With DFT-HSE06, we obtain for ZrO2 in the polar orthorhombic Pca2_1 structure with Y replacing 6.25% and Gd replacing 6.25% of the cations, charge-balanced by vacancies on 3.12% of the O sites (stress-free, one quasi-random Zr28Y2Gd2O62 cell) (remark: not checked against measurements; a more distorted form of the stress-free polar phase is lower; 4f levels left out) a computed band gap (counting any defect levels) of 5.08 eV.
With HSE06 on r²SCAN+rVV10 geometries, we obtain for polar orthorhombic (Pca21) ZrO2 with Ti on 12.5% of the cation sites (stress-free, one quasi-random Zr28Ti4O64 cell) (remark: not checked against measurements) a computed band gap (counting any defect levels) of 4.60 eV.